GaNa<sub>3</sub>F<sub>6</sub> (space group R-3, No. 148), neutral vacancy on the Na sublattice (V<sub>Na</sub>) (site 1 of 2), 30-atom simulation cell by GGA-PBEsol => net spin moment of the cell 1 μB, largest spin moment on one atom 0.107 μB
Ag<sub>3</sub>RuCa<sub>2</sub>O<sub>6</sub> (space group C2/m, No. 12), substitutional Cd impurity at the Ag site (Cd<sub>Ag</sub>) (3-fold site), substituted fraction x = 1/9 by r²SCAN (remark: not the ground state) => calculated widest gap near the Fermi level 0.263 eV, calculated gap between filled and empty levels 0.000 eV
half-Heusler BiNiZr by r²SCAN => energy of formation -0.37 eV per atom
ordered Ta<sub>0.25</sub>Nb<sub>0.75</sub>Pt<sub>2</sub> (space group Immm, No. 71) by r2SCAN+SOC => calculated band gap 0.00 eV
La<sub>4</sub>Ba<sub>4</sub>SbAs<sub>3</sub> (space group Amm2, No. 38) by r²SCAN => calculated band gap 0.00 eV
SnGa<sub>3</sub>Co<sub>4</sub> (space group R-3m, No. 166), substitutional Sb impurity at the Sn site (Sb<sub>Sn</sub>), substituted fraction x = 1/4 by PET-OMat-S (machine-learned potential) => substitution energy 0.28 eV
MgLiCsS<sub>2</sub>(100) surface (space group I-4m2, No. 119), 4.2 Å slab by HSE => calculated smallest direct gap 3.803 eV
Pb<sub>4</sub>Mg<sub>4</sub>Te<sub>3</sub>SSe<sub>4</sub> (space group P1, No. 1) by r²SCAN => calculated band gap 0.98 eV
ZrPbF<sub>6</sub> (space group Cmme, No. 67) by HSE => lattice constant a 7.576 Å, lattice constant b 11.16 Å, lattice constant c 5.420 Å, density 5.978 g/cm³, mean distance to the nearest neighbour 2.133 Å, shortest distance between two atoms 2.031 Å [measured: density 5.9 g/cm³]
MoTi<sub>4</sub> (space group I4/m, No. 87) by HSE => calculated band gap 0.00 eV
RhCa<sub>2</sub>(111) surface (space group Fm-3m, No. 225), 7.9 Å slab by MS0 (remark: doubtful: it includes the strain energy of another functional's geometry) => surface energy 0.54 J/m²
Al<sub>15</sub>Ga<sub>6</sub>Si<sub>2</sub>P<sub>19</sub> (space group Cm, No. 8), two dopants in close proximity by optPBE-vdW (remark: doubtful: it includes the strain energy of another functional's geometry) => interaction energy of the pair (negative for attraction) -0.626 eV
Sr<sub>5</sub>Ge<sub>2</sub>Sb (space group Fmmm, No. 69), neutral Ge antisite on the Sb site (Ge<sub>Sb</sub>), 32-atom simulation cell by GGA-PBEsol => density of states within about 0.4 eV of the Fermi level 0.357 states/eV per atom
PdPtZr<sub>2</sub> (space group Pmn2<sub>1</sub>, No. 31) by SevenNet-l3i5 (machine-learned potential) => volume 19.3 Å³ per atom
InAlOs<sub>2</sub>O<sub>8</sub> (space group P-1, No. 2) by SCAN+rVV10 (remark: doubtful: it includes the strain energy of another functional's geometry) => energy of mixing from OsAlO4 and OsInO4 in the P21/c structure 15.41 meV/atom
CdCaBaAs<sub>2</sub> (space group Cmc2<sub>1</sub>, No. 36) by HSE => lattice constant a 4.463 Å, lattice constant b 17.83 Å, lattice constant c 7.173 Å, density 5.116 g/cm³, mean distance to the nearest neighbour 2.892 Å, shortest distance between two atoms 2.696 Å
SmAu2Si2 (space group I4/mmm) by r²SCAN => density of states within about 0.4 eV of the Fermi level 0.868 states/eV per atom, spin polarisation near the Fermi level 68.21 %, largest spin moment on one atom 5.316 μB
NiNb<sub>8</sub>(100) surface (space group I4/mmm, No. 139), 14.3 Å slab by HISS => calculated band gap 0.00 eV
B1 InAs(110) surface, 16.0 Å slab by r2SCAN+SOC => surface energy 0.59 J/m² [measured: InAs (F-43m): surface energy 0.43 J/m² (single crystal, (110) face, indentation)]
VO<sub>2</sub>(110) surface (space group Cmcm, No. 63), 4.7 Å slab by WC => net moment 0.33 μB per atom
Ta2Sn3S2Se8 (space group P3m1), Br substituting for S (next to 3 Ta), 1 in 6 by r2SCAN+D3(BJ) => density of states within about 0.4 eV of the Fermi level 0.287 states/eV per atom
AuCuNi<sub>2</sub>Te<sub>8</sub> (space group C2/m, No. 12) by r²SCAN => energy of formation -0.12 eV per atom
Rb<sub>2</sub>SiH<sub>5</sub>F (space group I4mm, No. 107), neutral vacancy on the F sublattice (V<sub>F</sub>), vs. pure elements, 36 atoms/cell by AM05 (remark: doubtful: it includes the strain energy of another functional's geometry) => defect formation energy 5.71 eV
V3Mo5N8 (space group P2/m) by HSE => density of states within about 0.4 eV of the Fermi level 0.296 states/eV per atom
Ga3NAsSb (space group Imm2), (010) surface, 9.8 Å film by r²SCAN => work function 3.90 eV
Cu<sub>2</sub>O<sub>3</sub> (space group Fdd2, No. 43), substitutional Zn impurity at the Cu site (Zn<sub>Cu</sub>), substituted fraction x = 1/12 by GGA-PBEsol => net spin moment of the cell 1 μB, largest spin moment on one atom 0.322 μB
Ga<sub>2</sub>Cu<sub>6</sub>Ti<sub>3</sub>Ta (space group Cm, No. 8) by vdW-DF-C09 => net moment 0.16 μB per atom
OsK<sub>2</sub>Cs<sub>2</sub>O<sub>4</sub>(010) surface (space group C2/m, No. 12), 12.8 Å slab by GGA-PBEsol => electron affinity 2.26 eV
MnMgLi<sub>2</sub>F<sub>6</sub> (space group R3, No. 146) by HSE => calculated widest gap near the Fermi level 5.940 eV, calculated gap between filled and empty levels 5.940 eV, largest spin moment on one atom 4.428 μB
CoPtCu (space group I4mm), (100) surface, 4.0 Å film by r²SCAN => surface energy 2.07 J/m²
InPd (space group Pm-3m, No. 221), substitutional Cr impurity at the Pd site (Cr<sub>Pd</sub>), substituted fraction x = 1/16 by r²SCAN => lattice constant a 3.274 Å, mean distance from the doped site to its 8 nearest neighbours 2.889 Å, change in volume per atom 0.610 %
InAu<sub>3</sub>Pd (space group C2/c, No. 15), substitutional Cd impurity at the In site (Cd<sub>In</sub>), substituted fraction x = 1/6 by HSE => density of states within about 0.4 eV of the Fermi level 0.236 states/eV per atom